Computed values

* rhombohedral Ca3MoO6 [R-3]: DFT-r2SCAN strongest infrared line 374 cm-1, strongest infrared line's intensity 2881 km/mol, total infrared intensity 10935 km/mol, highest polar longitudinal frequency 731 cm-1